Computed values

When tetragonal RhCuAl4(100) surface [I422] (6.0 Å film) is calculated with GGA-PBEsol, the mean nearest-neighbour (NN) spacing is 2.462 Å, the height difference between the highest and lowest nuclei in the film is 4.711 Å and the shortest interatomic distance d_min is 2.438 Å.
When the (001) surface of Cu2NiSn [Cmcm] (8.6 Å film) is calculated with GGA-PBE, the mean nearest-neighbour (NN) spacing is 2.596 Å, the height difference between the highest and lowest nuclei in the film is 6.978 Å and the shortest interatomic distance d_min is 2.567 Å.
We ran GGA-PBEsol on perovskite sodium magnesium fluoride(100) surface [Pnma] (8.2 Å film) and found that its mean nearest-neighbour (NN) spacing is 2.007 Å, its height difference between the highest and lowest nuclei in the film is 7.297 Å and its shortest interatomic distance d_min is 1.887 Å.
When orthorhombic TiVO4(010) surface [Cmmm] (13.0 Å film) is calculated with GGA-PBEsol, the mean nearest-neighbour (NN) spacing is 1.865 Å, the height difference between the highest and lowest nuclei in the film is 12.33 Å and the shortest interatomic distance d_min is 1.776 Å.
We ran rev-vdW-DF2 on a nanosheet of orthorhombic CrGaS2Br2 [Pmm2] (2 layers) and found that its mean nearest-neighbour (NN) spacing is 2.453 Å, its thickness t measured between outermost atomic centres is 13.69 Å and its average spacing between adjacent layers is 8.010 Å.
We ran GGA-PBEsol on orthorhombic PtNiSi2(100) surface [Pmn2_1] (5.2 Å film) and found that its mean nearest-neighbour (NN) spacing is 2.290 Å, its height difference between the highest and lowest nuclei in the film is 3.413 Å and its shortest interatomic distance d_min is 2.231 Å.
When rock-salt magnesium selenide(110) surface [Fm-3m] (5.8 Å film) is calculated with GGA-PBE, the mean nearest-neighbour (NN) spacing is 2.689 Å, the height difference between the highest and lowest nuclei in the film is 3.938 Å and the shortest interatomic distance d_min is 2.621 Å.
When cubic LuAuSn(110) surface [F-43m] (7.0 Å film) is calculated with GGA-PBEsol, the mean nearest-neighbour (NN) spacing is 2.819 Å, the height difference between the highest and lowest nuclei in the film is 4.956 Å and the shortest interatomic distance d_min is 2.780 Å.
We ran GGA-PBEsol on monoclinic Ru2GaBi(001) surface [P2_1] (10.1 Å film) and found that its mean nearest-neighbour (NN) spacing is 2.567 Å, its height difference between the highest and lowest nuclei in the film is 9.106 Å and its shortest interatomic distance d_min is 2.482 Å.
We ran GGA-PBEsol on monoclinic In3PAsSb(010) surface [Cm] (6.5 Å film) and found that its mean nearest-neighbour (NN) spacing is 2.606 Å, its height difference between the highest and lowest nuclei in the film is 5.118 Å and its shortest interatomic distance d_min is 2.519 Å.
We ran rev-vdW-DF2 on a nanosheet of monoclinic Sc4SeTe5 [Cm] (2 layers) and found that its mean nearest-neighbour (NN) spacing is 2.799 Å, its thickness t measured between outermost atomic centres is 17.21 Å and its average spacing between adjacent layers is 9.957 Å.
We ran GGA-PBE on the (110) surface of orthorhombic Sr2Ge [Pnma] (4.4 Å film) and found that its mean nearest-neighbour (NN) spacing is 3.120 Å, its height difference between the highest and lowest nuclei in the film is 3.501 Å and its shortest interatomic distance d_min is 3.069 Å.
When monoclinic CuGaAsCl(010) surface [Cc] (3.9 Å film) is calculated with GGA-PBE, the mean nearest-neighbour (NN) spacing is 2.277 Å, the height difference between the highest and lowest nuclei in the film is 2.587 Å and the shortest interatomic distance d_min is 2.201 Å.
We ran GGA-PBE on orthorhombic LaSO(110) surface [Cmce] (8.1 Å film) and found that its mean nearest-neighbour (NN) spacing is 2.212 Å, its height difference between the highest and lowest nuclei in the film is 7.146 Å and its shortest interatomic distance d_min is 2.114 Å.
We ran GGA-PBEsol on the (11-20) surface of Al3N2As [P3m1] (4.9 Å film) and found that its mean nearest-neighbour (NN) spacing is 1.952 Å, its height difference between the highest and lowest nuclei in the film is 4.636 Å and its shortest interatomic distance d_min is 1.819 Å.
We ran GGA-PBE on rhombohedral PbSnS2(10-10) surface [R-3m] (7.3 Å film) and found that its mean nearest-neighbour (NN) spacing is 2.689 Å, its height difference between the highest and lowest nuclei in the film is 6.467 Å and its shortest interatomic distance d_min is 2.626 Å.
When a (110) slab of tungsten (W) (4.5 Å film) is calculated with GGA-PBE, the mean nearest-neighbour (NN) spacing is 2.611 Å, the height difference between the highest and lowest nuclei in the film is 2.070 Å and the shortest interatomic distance d_min is 2.611 Å.
When rhombohedral MgAg(10-10) surface [R-3m] (3.5 Å film) is calculated with GGA-PBEsol, the mean nearest-neighbour (NN) spacing is 2.777 Å, the height difference between the highest and lowest nuclei in the film is 2.533 Å and the shortest interatomic distance d_min is 2.755 Å.
When the (010) surface of AgCuS2 [P21/c] (4.8 Å film) is calculated with GGA-PBE, the mean nearest-neighbour (NN) spacing is 2.251 Å, the height difference between the highest and lowest nuclei in the film is 3.652 Å and the shortest interatomic distance d_min is 2.198 Å.
When rhombohedral Nb2CN(11-20) surface [R-3m] (9.5 Å film) is calculated with GGA-PBE, the mean nearest-neighbour (NN) spacing is 2.109 Å, the height difference between the highest and lowest nuclei in the film is 7.880 Å and the shortest interatomic distance d_min is 2.054 Å.
We ran PBE+D3(BJ) on a sheet of HfZrS4 [C2/m] (1 layer) and found that its mean nearest-neighbour (NN) spacing is 2.544 Å, its thickness t measured between outermost atomic centres is 2.919 Å, its a-axis length is 3.629 Å and its unit cell dimension b is 6.283 Å.
When a (0001) thin film of antimony (Sb) (about 11 Å thick, with As for the outermost Sb) is calculated with GGA-PBEsol, the mean nearest-neighbour (NN) spacing is 2.842 Å, the thickness t measured between outermost atomic centres is 8.446 Å and the nearest-neighbor distance between a substituted site and the rest of the film is 2.807 Å.
When a sheet of SnO [Pmn21] (4 layers) is calculated with PBE+D3(BJ), the mean nearest-neighbour (NN) spacing is 2.153 Å, the thickness t measured between outermost atomic centres is 19.98 Å and the average spacing between adjacent layers is 5.762 Å.
When the (110) surface of Fe3Ni2 [I4/mmm] (5.3 Å film) is calculated with GGA-PBE, the mean nearest-neighbour (NN) spacing is 2.473 Å, the height difference between the highest and lowest nuclei in the film is 3.522 Å and the shortest interatomic distance d_min is 2.467 Å.
We ran GGA-PBEsol on a (001) thin film of Li2AgSn2 (about 10 Å thick (on the ordered crystal's own axes), with Cd for the outermost Li) and found that its mean nearest-neighbour (NN) spacing is 2.767 Å.
We ran GGA-PBE on orthorhombic W2Ag(010) surface [Fmmm] (4.4 Å film) and found that its mean nearest-neighbour (NN) spacing is 2.598 Å, its height difference between the highest and lowest nuclei in the film is 2.703 Å and its shortest interatomic distance d_min is 2.451 Å.
When rhombohedral InAlS3(11-20) surface [R3c] (6.3 Å film) is calculated with GGA-PBEsol, the mean nearest-neighbour (NN) spacing is 2.336 Å, the height difference between the highest and lowest nuclei in the film is 5.449 Å and the shortest interatomic distance d_min is 2.226 Å.
We ran GGA-PBEsol on tetragonal MgHg2(001) surface [I4/mmm] (8.8 Å film) and found that its mean nearest-neighbour (NN) spacing is 3.001 Å, its height difference between the highest and lowest nuclei in the film is 7.508 Å and its shortest interatomic distance d_min is 2.992 Å.
When the (110) surface of Mg2AuCd [Fm-3m] (9.4 Å film) is calculated with GGA-PBEsol, the mean nearest-neighbour (NN) spacing is 2.822 Å, the height difference between the highest and lowest nuclei in the film is 7.904 Å and the shortest interatomic distance d_min is 2.716 Å.
We ran GGA-PBEsol on monoclinic In4N3Cl3(010) surface [Cm] (7.6 Å film) and found that its mean nearest-neighbour (NN) spacing is 2.206 Å, its height difference between the highest and lowest nuclei in the film is 9.204 Å and its shortest interatomic distance d_min is 2.053 Å.
When a (010) slab of orthorhombic titanium monosilicide (TiSi) [Cmmm] (6.2 Å film) is calculated with GGA-PBEsol, the mean nearest-neighbour (NN) spacing is 2.622 Å, the height difference between the highest and lowest nuclei in the film is 4.108 Å and the shortest interatomic distance d_min is 2.621 Å.
We ran GGA-PBEsol on rhombohedral SnSiC2(11-20) surface [R3m] (8.3 Å film) and found that its mean nearest-neighbour (NN) spacing is 1.915 Å, its height difference between the highest and lowest nuclei in the film is 7.136 Å and its shortest interatomic distance d_min is 1.807 Å.